{"formula": "pseudowollastonite-type strontium germanate", "xc": "DFT-r2SCAN", "magnetic moment [μB per atom]": 0.00}
{"formula": "Mg2HfSn3I14", "sg": "P1", "xc": "DFT-HSE06", "magnetic moment [μB per atom]": 0.00}
{"formula": "RhIrB2", "sg": "P-6m2", "xc": "DFT-r2SCAN", "magnetic moment [μB per atom]": 0.00}
{"formula": "Ti6C4Sb3", "sg": "P-6m2", "xc": "DFT-r2SCAN", "magnetic moment [μB per atom]": 0.00}
{"formula": "InBO3", "sg": "C2", "xc": "DFT-r2SCAN", "magnetic moment [μB per atom]": 0.00}
{"formula": "K11La13N2S23", "sg": "Pm", "xc": "DFT-r2SCAN", "magnetic moment [μB per atom]": 0.00}
{"formula": "Y3ZrO6", "sg": "R-3", "xc": "DFT-r2SCAN", "magnetic moment [μB per atom]": 0.00}
{"formula": "Hg3Zn3Se4S2", "sg": "C2", "xc": "r²SCAN+rVV10", "magnetic moment [μB per atom]": 0.00}
{"formula": "KSr2PCl2", "sg": "P6_3/mmc", "xc": "DFT-r2SCAN", "magnetic moment [μB per atom]": 0.00}
{"formula": "Al2CS", "sg": "Pm", "xc": "DFT-r2SCAN", "magnetic moment [μB per atom]": 0.00}
{"formula": "Na3Cu26", "sg": "P4/mmm", "xc": "DFT-r2SCAN", "magnetic moment [μB per atom]": 0.00}
{"formula": "Sc3Cu2ZnN", "sg": "Fd-3m", "xc": "DFT-PBEsol", "magnetic moment [μB per atom]": 0.00}
{"formula": "Sr2SeF2", "sg": "P-3m1", "xc": "DFT-HSE06", "magnetic moment [μB per atom]": 0.00}
{"formula": "Sc2HfO5", "sg": "Cmc2_1", "xc": "DFT-r2SCAN", "magnetic moment [μB per atom]": 0.00}
{"formula": "CsAgPt3Se4", "sg": "P6/mmm", "xc": "r²SCAN+rVV10", "magnetic moment [μB per atom]": 0.00}
{"formula": "AsS3", "sg": "I2_13", "xc": "r²SCAN+rVV10", "magnetic moment [μB per atom]": 0.00}
{"formula": "KSr3Ir2Ta2O12", "sg": "Pn-3", "xc": "DFT-r2SCAN", "magnetic moment [μB per atom]": 0.05}
{"formula": "NbTeI", "sg": "C2/m", "xc": "r²SCAN+D4", "magnetic moment [μB per atom]": 0.00}
{"formula": "LiAlZr6I12", "sg": "R-3", "xc": "r²SCAN+rVV10", "magnetic moment [μB per atom]": 0.00}
{"formula": "LiNd3CuSn(SO4)4(TeO3)4", "sg": "P1", "xc": "r²SCAN+U", "remark": "4f moments left out; the magnetic order is undecided", "magnetic moment [μB per atom]": 0.02}
{"formula": "Ca5La2Ti8O24", "sg": "Pm", "xc": "PBE0", "magnetic moment [μB per atom]": 0.00}
{"formula": "NaIrSi2", "sg": "Cmcm", "xc": "DFT-r2SCAN", "magnetic moment [μB per atom]": 0.00}
{"formula": "Ir2Au4Be2Al", "sg": "I4/mmm", "xc": "DFT-r2SCAN", "magnetic moment [μB per atom]": 0.00}
{"formula": "HgZn2(SH)S2Cl", "sg": "P2_1/m", "xc": "HSE06+D3", "magnetic moment [μB per atom]": 0.00}